Simulation summary

As₂Se₃ (C2/m), substitutional oxygen on the selenium site, Wyckoff position 4i, 3-fold coordinated by As, average bond length 2.64 Å
functional: HSE06
nearest-neighbor O-As distance (charge state 0): 1.69 Å
displacement of O from the lattice site in charge state 0: 0.68 Å
nearest-neighbor O-As distance (charge state -2): 1.66 Å
displacement of O from the lattice site in charge state -2: 0.65 Å